First-principles data

Calculations on As2 Ca1 Y2(100) surface in P4/mbm (11.6 Å thick) with optB88-vdW yield a work function of 3.21 eV.

Calculations on Hg2 Yb1(11-20) surface in P6/mmm (9.7 Å thick) with GAM yield a work function of 3.67 eV.

Calculations on the (110) surface of Sc5Ru4Au in P4/mmm (6.8 Å film) with r2SCAN yield a work function of 4.13 eV.

Calculations on In1 Pd1 Zr6(100) surface in I4/mmm (8.8 Å thick) with WC yield a work function of 3.19 eV.

Calculations on C3 Hf6 N2 O1(100) surface in C2/m (6.8 Å thick) with HSE06 yield a work function of 2.35 eV.

With HSE06, we obtain for the (10-10) surface of W2Co3Ni3 in R32 (9.7 Å film) a work function of 4.44 eV.

Calculations on the (100) face of platinum monoboride (PtB) in I4/mmm (9.5 Å thick) with HSE06 yield a work function of 5.13 eV.

Calculations on Al1 Y4 Zn1(101) surface in P4/mmm (10.1 Å thick) with r2SCAN yield a work function of 2.94 eV.